{"compound": "Mo₃S₅SeTaTe₂", "space_group": "Cm", "method": "HSE06+D3(BJ)", "density of states within about 0.4 eV of the Fermi level [states/eV per atom]": 0.221}
{"compound": "CuSb₃Zr₂", "space_group": "P4̄m2", "system": "neutral Zr monovacancy (V(Zr)), cell size N_atoms = 24", "method": "DFT-PBEsol", "density of states within about 0.4 eV of the Fermi level [states/eV per atom]": 0.572}
{"compound": "CoNiAs", "space_group": "F-43m", "system": "Pd substituting for Co, 1 in 8", "method": "OFR2", "density of states within about 0.4 eV of the Fermi level [states/eV per atom]": 0.754}
{"compound": "C₃Hf₂Nb₂", "space_group": "P1̄", "system": "neutral native Nb interstitial (Nbᵢ), cell size N_atoms = 35", "method": "DFT-r2SCAN", "density of states within about 0.4 eV of the Fermi level [states/eV per atom]": 0.335}
{"compound": "Nb₂Rh₉Zn", "space_group": "P4/mmm", "system": "neutral Rh monovacancy (V(Rh)) (site 1 of 4), cell size N_atoms = 48", "method": "r2SCAN+SOC", "density of states within about 0.4 eV of the Fermi level [states/eV per atom]": 0.828}
{"compound": "Co₂La₃Sn₇", "space_group": "P2/m", "system": "neutral O interstitial (Oᵢ), cell size N_atoms = 24", "method": "r2SCAN+rVV10", "density of states within about 0.4 eV of the Fermi level [states/eV per atom]": 0.560}
{"compound": "InPd₂Th₂", "space_group": "P4/mbm", "method": "DFT-HSE06", "density of states within about 0.4 eV of the Fermi level [states/eV per atom]": 0.564}
{"compound": "V5IrGa2", "space_group": "I4/mmm", "method": "DFT-HSE06", "density of states within about 0.4 eV of the Fermi level [states/eV per atom]": 0.647}
{"compound": "BaCaMg", "space_group": "C2/m", "system": "Zn replacing Mg (Zn(Mg)), 1 of 12 replaced", "method": "SG4", "remark": "doubtful: the average over energy may be far from the value at the Fermi level itself, and can even change the other way", "density of states within about 0.4 eV of the Fermi level [states/eV per atom]": 1.235}
{"compound": "AuCs₂O₄Pd", "space_group": "Amm2", "system": "neutral native Pd interstitial (Pdᵢ), cell size N_atoms = 32", "method": "DFT-r2SCAN", "density of states within about 0.4 eV of the Fermi level [states/eV per atom]": 0.434}
{"compound": "IrMgPtZn", "space_group": "F4̄3m", "system": "Ag replacing Pt (Ag(Pt)), 1 of 8 replaced", "method": "BLYP", "density of states within about 0.4 eV of the Fermi level [states/eV per atom]": 0.277}
{"compound": "Mg7Y3Ru", "space_group": "P63/mmc", "system": "Ir substituting for Ru, 1 in 4", "method": "DFT-PBEsol", "density of states within about 0.4 eV of the Fermi level [states/eV per atom]": 0.659}